DFT results

We ran DFT (r2SCAN) on a vacancy of Y next to interstitial H in cubic Y2O3 (Ia-3) (charge -2, on the Y site with 6 O at 2.25 to 2.33 Å) (remark: such values missed their lab check, which had only other elements) and found that its initial-state Y 3d binding-energy shift from the perfect crystal (one atom 3.2 Å from the defect's centre) is -0.45 eV, its initial-state Y 3d binding-energy shift from the perfect crystal (mean over 2 atoms 3.5 Å from the defect's centre) is -0.27 eV, its initial-state Y 3d binding-energy shift from the perfect crystal (one atom 3.7 Å from the defect's centre, the lower in value of 2 sorts there) is -0.83 eV, its initial-state Y 3d binding-energy shift from the perfect crystal (one atom 3.7 Å from the defect's centre, the higher in value of 2 sorts there) is -0.69 eV, its initial-state Y 3d binding-energy shift from the perfect crystal (one atom 3.8 Å from the defect's centre) is -0.72 eV and its initial-state Y 3d binding-energy shift from the perfect crystal (one atom 4.0 Å from the defect's centre, the lower in value of 2 sorts there) is -0.89 eV.